r²SCAN run on InScN2 [P4/mmm] finished: CBM effective mass = 0.12 m0